Calculated properties

formula; symmetry; system; theory; result
Ba3Mg2In4; C2/m; -; DFT (r2SCAN); "reflectance trough wavelength 500 nm; reflectance R(λ_dip) 48 %"
Mg3HfPt2; Pmc21; -; DFT (r2SCAN); enthalpy of formation -0.77 eV/atom
La4Ir2Te; R-3m, rhombohedral; Mössbauer hyperfine parameters of 193Ir; r2SCAN+rVV10; isomer shift (IS) at the Ir site relative to Ir metal 3.67 mm/s
Cu2InRuO6; P-1, triclinic; -; DFT (r2SCAN); "shortest Ru–O distance 1.86 Å; shortest Cu–O distance 1.88 Å; shortest In–O distance 2.12 Å"
CrAu14In; Amm2, orthorhombic; -; DFT (r2SCAN); volume per atom 17.7 Å^3/atom
Sc2ZrRh3Si3; Amm2, orthorhombic; -; DFT (r2SCAN); volume per atom 15.8 Å^3/atom
Ta4Ga2N; Pbam; -; DFT (r2SCAN); "N 2p electron count per atom (filled states) 4.0; mean energy of the filled nitrogen 2p states measured from the Fermi level -6.62 eV"
Y6AuTe3Se2; C2/m, monoclinic; -; r2SCAN+rVV10; "Y 4d electron count per atom (filled states) 2.2; mean energy of the filled yttrium 4d states measured from the Fermi level -3.10 eV; Au 5d electron count per atom (filled states) 9.4; mean energy of the filled gold 5d states measured from the Fermi level -5.40 eV; Te 5s electron count per atom (filled states) 1.6; mean energy of the filled tellurium 5s states measured from the Fermi level -12.65 eV"
Pt2AgIn2; P4/mbm, tetragonal; -; DFT (r2SCAN); "average atomic basin volume of platinum from Bader analysis 21.1 Å3; average atomic basin volume of silver from Bader analysis 19.2 Å3; average atomic basin volume of indium from Bader analysis 15.7 Å3"
CsCoHfS3; P2_1/m, monoclinic; -; DFT (r2SCAN); "me* (DOS) 1.1 m_0; effective density of states in the conduction band at 300 K 2.7e+19 cm⁻³; ΔE to next CB (same spin) 0.26 eV; mh* 4.3 m_0; valence band DOS mass 6.5 m_0; VB effective density of states at 300 K 4.1e+20 cm⁻³"
KSrCoCl5; C2/c, monoclinic; -; r2SCAN+U+rVV10; "convex hull distance ΔE_hull 73 meV atom⁻¹; volumetric mass density 2.49 g/cm³"
Sc3CrS6; R-3, rhombohedral; -; DFT (r2SCAN); electron effective mass m* 1.30 m_0